Simulation summary

an O vacancy with added F near the interface of amorphous Al2O3 on amorphous SiO2, 2.1 Å into the amorphous Al2O3 from interface 1; HSE06 hybrid DFT (remark: one site in one model; includes a wider rearrangement of the stack; not checked against measurements); energy released on binding a free F atom, with the Fermi level at the conduction-band minimum of amorphous Al$_2$O$_3$: 6.68 eV
otherwise hydrogen-covered 4H-SiC(11$\bar{2}$0), reaction N2(g) → N2* (addition to dangling bonds; one N atom bonds to each site) at two top atoms that face each other across a trough (bare Si and bare C), cell cross-section 1.07 nm² parallel to the surface; r2SCAN+rVV10; ZPE contribution to the overall reaction energy, from the separated reactants to the product: 0.09 eV
amorphous mixed oxide of indium, gallium and zinc in the atomic proportions 10:1:1, In atom (neighbours O at 2.10, 2.18, 2.21, 2.25 and 2.43 Å; H at 1.83 Å; nearest metal Zn at 3.14 Å; 1.83 Å from the defect) at an O vacancy holding two H (charge 0; as two H on metals; the missing O was bonded to 2 Ga and 1 Zn; nearest metals Ga at 1.6 Å, Ga at 2.1 Å, Zn at 2.1 Å, Ga at 3.2 Å and In at 3.5 Å); LAK on r2SCAN geometries (remark: such values missed their lab check, which had only other elements; a learned potential made the glass; includes a lasting rearrangement of the glass); ¹¹⁵In C_Q: 151 MHz; asymmetry η$_Q$ of the quadrupole coupling tensor: 0.65
an extra C atom in amorphous Ta2N, in one cell, at the most stable site, with nearby atoms Ta 2.18, Ta 2.21, Ta 2.29, Ta 2.41, Ta 2.43, Ta 2.53, Ta 2.73 Å away; r2SCAN meta-GGA (remark: a most stable site has a host atom moved to another place, and a lower one may have been missed; a learned potential made the glass); wavenumber of the lowest of three localised carbon modes in a rigid host: 306 cm^-1; frequency of the second-lowest of the three carbon vibrational modes with the host held fixed: 483 cm^-1; highest of the three normal-mode frequencies of carbon in a rigid host: 599 cm^-1
β-Si$_3$N$_4$(10$\bar{1}$0) (4.5 NH$_2$/nm², 4.5 NH/nm²), C atom (bonded to 3 H and Ga; C-Ga 1.99 Å) of intact adsorbed GaMe3, 0.76 nm⁻² coverage; PBEsol ΔSCF on r2SCAN+rVV10 geometries (remark: not checked against measurements); E$_B$(C 1s) − E$_B$(C 1s, C bonded to 3 H and Ga in gas-phase GaMe3): -2.04 eV
C2 adsorbed on Ru/Si-terminated CsCl-type RuSi(110) precovered with 14.4 Si per nm², 0.97 nm² cell; rev-vdW-DF2; shortest C–Si bond length between adsorbate and surface: 1.82 Å; length of the C–C bond in the adsorbed state: 1.38 Å
In$_2$O$_3$ (Ia-3) doped with lead to 4.8×10²⁰ cm⁻³ (1.56% of the indium sites), ordered neutral dopants, site CN = 6 (O neighbors), undoped-host lattice (r2SCAN), site sym. 2, w/o SOC; r2SCAN meta-GGA (remark: the same calculation in HSE06 missed its lab check; another form is close in energy, and other methods may prefer it); Burstein–Moss shift of the undoped host at the same electron concentration in the rigid-band approximation: 0.854 eV; m*$_{opt}$ (undoped host, rigid bands, same electron concentration): 0.329 mₑ; rigid-band unscreened plasma energy of the pristine host at equal electron density: 1.41 eV
clean anatase TiO$_2$(101) surface, ordered monolayer of the thiol C6H5F9S (R-SH → RS* + H*, R = 1H,1H,2H,2H-perfluorohexyl, H* on a surface anion); optB88-vdW on rev-vdW-DF2 geometries (remark: not checked against measurements; a small difference, which magnifies errors; at one density or more, protons moved, so the layer isn't quite the equation's product); grafting energy per additional molecule between grafting densities of 2.07 and 2.58 nm⁻² (negative = favourable): -1.7 eV; grafting energy per additional molecule between grafting densities of 2.58 and 3.45 nm⁻² (negative = favourable): -1.4 eV
zinc-blende GaAs (space group F-43m), C on As's site next to Ga on As's site, in its lowest form at each charge; HSE06 hybrid DFT (remark: the spin is unsure); defect relaxation volume in charge state +1 at E$_F$ = E$_{VBM}$: -14.4 Å3; relaxation volume (charge state +1, electron reservoir at the CBM): 4.4 Å3; min. slope of formation energy vs. (001) biaxial tensile strain across orientational variants of the defect, q = +1, E$_F$ = VBM: 44 meV/%; max. slope of formation energy vs. (001) biaxial tensile strain across orientational variants of the defect, q = +1, E$_F$ = VBM: 90 meV/%; lowest slope of formation energy vs. tensile strain among defect orientations, uniaxial stress along [110], charge +1, Fermi level at the valence band maximum: -22 meV/%; formation energy change per unit tensile strain under [110] uniaxial stress, highest value over orientations, q = +1, E$_F$ at the valence band maximum: 65 meV/%
polar orthorhombic Hf$_{0.5}$Zr$_{0.5}$O$_2$ (space group Pca2_1) with 6.25% of the cations replaced by La and 6.25% by Ta, (001) layer under equibiaxial strain of -2%, one Hf$_{14}$Zr$_{14}$La$_2$Ta$_2$O$_{64}$ special quasi-random cell, domain-wall-free polarization reversal through the tetragonal phase; DFT-LDA (remark: the same calculation in r2SCAN+rVV10 missed its lab check; real films switch at far lower fields); forward-switching intrinsic E$_c$, from the steepest gradient of the energy–polarization path: 9.0 MV/cm; intrinsic coercive field from the maximum slope of the switching path, backward: 10.0 MV/cm
CuI (space group F$\bar{4}$3m), under uniaxial tension along [100], all other stress components relaxed; RPBE; true stress at 15% tensile strain: 3.89 GPa; true stress at 17.5% tensile strain: 4.56 GPa; true stress at 20% tensile strain: 5.23 GPa; true stress at 22.5% tensile strain: 5.88 GPa; true stress at 25% tensile strain: 6.50 GPa; true stress at 27.5% tensile strain: 7.10 GPa
N vacancy close to the GaN(0001)/Al$_2$SiO$_5$ interface, 1.5 Å into GaN from interface 1, Ga-face GaN (0001) / Al$_2$SiO$_5$, 4-fold Ga coordination; HSE06 hybrid DFT (remark: one site in one model; a metastable level; this method missed its lab check); ε$_{vert}$(0→-1) − E$_{VBM}$(GaN): 3.70 eV; E$_{rel}$ (q: 0 → -1, after the vertical transition): 0.94 eV; ε$_{vert}$(-1→0) − E$_{VBM}$(GaN): 1.86 eV; E$_{rel}$ (q: -1 → 0, after the vertical transition): 0.91 eV; ΔQ (0/-1): 3.7 amu^½ Å
threefold-coordinated Si atom with one dangling bond and three Si neighbours, near the interface between Al$_2$O$_3$ and Si(001), 0.5 Å into the Si from interface 2, the lower (001) face of Si against Al2O3, total charge 0, reaction: among the atoms of Si• + HCl, a step that breaks O-H; LC-ωPBE (remark: one path at one site in one model; an end point may not be fully relaxed; the path dips below its end; not checked against measurements); relative energy of the final state (zero: separated neutral dangling bond and HCl gas molecule): 0.41 eV
Si$_{0.5}$Ge$_{0.5}$(100)(2×1) with two Cl per dimer (one on each atom), etch step (*Si)SiCl3 + *Ge-Cl → *Si-*Ge + SiCl4(g), where the two that stay were already bonded before the step (SiCl4 leaving, with a neighbour's Cl; once the site has reacted with 2 Cl2), before its 2.46 Å bond breaks, the reacting Si has bonded neighbors Cl at 2.05, 2.05, 2.06 Å and Si at 2.46 Å, simulation cell area 1.22 nm²; RPBE//r2SCAN+rVV10 (remark: r2SCAN+rVV10 missed its lab check on desorption; includes the strain of a crowded layer; may include the relief of strain in an etched pit; one random arrangement of the alloy); reaction energy to separated products: -3.08 eV
TaN (space group P$\bar{6}$m2), cleavage through a sheet of F on N sites in the (10-10) plane, WC-type, 1/4 F per primitive surface cell (2.95 per nm²), neutral, cleavage plane between layers spaced 1.70 Å, one side N-terminated, the other Ta-terminated; r2SCAN meta-GGA (remark: not checked against measurements; r2SCAN probably overstates the clean faces' magnetism); change in rigid work of separation per F atom relative to the pure crystal: -5.67 eV; theoretical cohesive strength for rigid-block separation: 45.8 GPa; relative change in cohesive strength (peak traction) vs. the pure crystal: -27.1 %
attack of aqueous F⁻, accompanied by NH$_4$⁺, that breaks the Si–Si bond of the Si cluster model SiHF$_2$-SiH$_3$, associative mechanism, 3 additional explicit waters, preformed etchant complex at 1 mol/L; ωB97M-V/SMD//B3LYP-D4 (remark: this method missed its lab check; in ωB97M-V/SMD it lies below a neighboring minimum, so is no barrier from that side); Gibbs free energy of TS3 (2 H transfers) relative to the separated reactants at 25 °C: 30.0 kJ/mol
a-GaZnO (Ga:Zn = 1:5), Zn atom (neighbours O at 1.79, 1.82 and 2.11 Å; nearest metal Zn at 3.02 Å; 2.32 Å from the defect) at an O vacancy (charge +2; the missing O was bonded to 5 Zn; nearest metals Zn at 2.3 Å, Zn at 2.3 Å, Zn at 2.4 Å, Zn at 2.6 Å and Zn at 2.7 Å); r2SCAN meta-GGA (remark: such values missed their lab check; a learned potential made the glass; includes a lasting rearrangement of the glass); C_Q(⁶⁷Zn): -53.6 MHz; asymmetry η$_Q$ of the quadrupole coupling tensor: 0.81
ZrSiO4 (space group I41/amd), Al on Si's site next to N on O's site, charge +3, spin 1/2, about C1 symmetry, nucleus: Si with 4 O at 1.62 to 1.64 Å, 3.04 Å from the atom with the most spin; PBEsol on HSE06 geometries; spin density integrated over the atom's Voronoi cell: 0.001 electrons
W monomer on Mo(211); RPBE (remark: the same calculation in r2SCAN+rVV10 missed its lab check on barriers; the adatom is metastable, as it's lower once it enters or rearranges the surface); minimum activation energy for surface diffusion by hopping: 0.638 eV; E$_a$ for hopping along the second-fastest diffusion direction: 2.451 eV; adatom–surface atom exchange barrier, E$_{ex}$: 1.115 eV
TiAlN$_2$ (space group I4$_1$/amd), point defect $\mathrm{S_{i}}$, another low-energy site, S kicks out an N and takes its site, S next to 3 Al, 3 Ti and 3 N, host N displaced off lattice sites, 0.07 Å from the nearest ideal N site; r2SCAN meta-GGA (remark: not checked against measurements; the small cell strains the interstitial, raising its energy); site energy relative to the r2SCAN ground-state site (S with 3 Al, 3 Ti, 2 N neighbours, host N off lattice sites), no zero-point correction: 0.10 eV
a Ga dangling bond (backed by two As and one O) near the interface of Al2O3 on cation-terminated In0.5Ga0.5As(001), 0.5 Å into the In0.5Ga0.5As from interface 1, the upper cation-terminated (001) face of In0.5Ga0.5As against Al2O3, total charge 0, reaction: Ga-H + H2O → Ga-OH + H2; r2SCAN+rVV10 + transition-state theory with a kT/h prefactor (remark: one path at one site in one model; not checked against measurements); lg(k$_f$/s⁻¹), ZPE-corrected, at 125 °C: -0.8; lg(k$_f$/s⁻¹), ZPE-corrected, at 400 °C: 5.1
amorphous HfO2 with 6.7 F per nm², S atom (bonded to 2 H, and to Hf of the surface) of intact adsorbed H2S, coverage 0.84 per nm²; PBEsol ΔSCF on r2SCAN+rVV10 geometries (remark: its lab check passed, but had no case like this; one small patch, and a learned potential made the glass; the surface is metastable, as it has a lower form); S 2p3/2 binding energy (referenced to the vacuum level of the adsorbate-free surface, calibrated to one measured line): 170.36 eV
wurtzite AlN (space group P63mc), Be on Al's site next to Sc on Al's site, charge 0, C1 symmetry; r2SCAN meta-GGA; interatomic distance d_Be–N from the defect Be, averaged over 3 adjacent N atoms: 1.708 Å; net integrated spin magnetization: 1 Bohr magnetons
TiN(111), with a full layer of O in the places of the next N, band of the symmetric Ti-O stretch of O bonded to three Ti (the higher in wavenumber of 2 such; one mode per cell), 0.9 nm² cell; r2SCAN+rVV10 (remark: not checked against measurements; an idealized termination); absolute IR intensity A per cell (E-field perpendicular to the surface): 140 km/mol
gas-phase protolysis Cu(P(CH3)3)(acac) + CH3OH → Cu(P(CH3)3)(CH3O) + Hacac, Hacac: acetylacetone (enol), acac: acetylacetonate; ωB97X-D3(BJ); distance between the Cu and O atoms of the reacting bond in the first reactant: 1.99 Å; Mayer bond order of the reacting Cu-O bond in the first reactant: 0.83; Cu partial charge in the first reactant (Hirshfeld scheme): 0.29 e; separation between the H and O atoms of the second reactant's reacting bond: 0.96 Å; MBO of the reacting H–O bond in reactant 2: 0.98
Na at the coincidence boundary between Mo (001) and TiN (001), Γ = 1/0.79 atoms/nm², 8:9 interface supercell, twisted by 45°, TiN lattice strained -0.7% and -0.7%; r2SCAN meta-GGA (remark: not checked against measurements; an idealized interface, with no sites tried inside the TiN); E$_{seg}$^FS, solute from a bulk substitutional site in Mo to the Mo fracture surface (negative = binding): -4.15 eV
the gas-phase protolysis PtClI(CO)2 + HI → PtI2(CO)2 + HCl; ωB97X-D3(BJ); length of the newly formed Pt–I bond in the first product: 2.59 Å; Mayer bond order (MBO) of the newly formed Pt–I bond in the first product: 0.78; first product's Hirshfeld charge on platinum: 0.19 e; distance between the newly bonded H and Cl atoms in the second product: 1.28 Å; MBO(H–Cl) for the new bond in the second product: 0.99
reaction Ni(CH2CHCH2)2(g) + 2 SiH2I2(g) → NiSi(s) + SiI4(g) + 2 C2H4(g) + C2H2(g) + 2 H2(g); r2SCAN+rVV10//rev-vdW-DF2 (remark: this method missed its lab check, putting depositions too far uphill); electronic contribution to the reaction energy: 0.98 eV; Gibbs free energy change at 200 °C for gaseous reactants and products each at 1 bar: -1.02 eV; Gibbs free energy change at 300 °C for gaseous reactants and products each at 1 bar: -1.39 eV; Gibbs free energy change at 400 °C for gaseous reactants and products each at 1 bar: -1.77 eV
Si–O bond cleavage in Si(OH)F$_2$-OSi(OH)$_3$ (SiO$_2$ cluster model) by HF with HCl in aqueous solution, associative mechanism, 3 additional explicit waters, preformed etchant complex at 1 mol/L; r2SCAN-D4/SMD//B3LYP-D4 (remark: this method missed its lab check); ΔG of the reactant complex vs. separated reactants (25 °C): 9.6 kJ/mol; Gibbs free energy change at 25 °C from the separated reactants to transition state 1 (Si-F bond-forming step): 32.6 kJ/mol; Gibbs free energy of the first intermediate (adduct) relative to the separated reactants at 25 °C: 13.0 kJ/mol; free energy of the hydrogen-transfer transition state TS2 with respect to the isolated reactants at 25 °C: 18.5 kJ/mol; relative Gibbs energy of the adduct INT2 (25 °C, separated reactants as zero): 19.7 kJ/mol; Gibbs free energy of TS3 (Si-O bond cleavage) relative to the separated reactants at 25 °C: 28.1 kJ/mol
wurtzite Al0.75Sc0.25N with Ca on 4.17% of the cation sites and O on 4.17% of the anion sites, stress-free, one quasi-random Al34Sc12Ca2N46O2 cell, uniform polarization reversal through the layered hexagonal structure; r2SCAN meta-GGA (remark: not checked against measurements); ferroelectric switching barrier: 135.8 meV per formula unit; ΔE between final and initial polarization states, E$_{final}$ − E$_{initial}$, with dopants kept on their original sites: 12.4 meV per formula unit; c-axis spontaneous polarization, half the polarization change on switching: 111.4 μC/cm²
Zn/Ge co-doped zinc-blende AlN (25% Zn and 25% Ge, as fractions of cation sites), no applied stress, one SQS realization with cell contents Al$_{24}$Zn$_{12}$Ge$_{12}$N$_{48}$; r2SCAN+rVV10; average Bader charge per Al atom: 2.49 e; average Bader charge per Ge atom: 2.05 e; average Bader charge per Zn atom: 1.10 e; average Bader charge per N atom: -2.04 e
SiO$_2$ (amorphous, OH coverage 4.1 nm⁻²), reaction O-H* + O-Nb(OEt)4* → (O)2Nb(OEt)3* + EtOH (later ligand exchange; following O-H* + Nb(OEt)5 → O-Nb(OEt)4* + EtOH; the grafted Nb is bonded to one O and one OH of the surface), calculated in a cell of 1.45 square nanometers; HSE06-D3(BJ)//r2SCAN+rVV10 with a CCSD(T) cluster correction (remark: not checked against measurements; one patch of a glass that a learned potential made); reaction energy to the separated products: 0.85 eV; reaction energy to the bound products, pre-desorption: -0.60 eV; energy required to desorb the gaseous product: 1.45 eV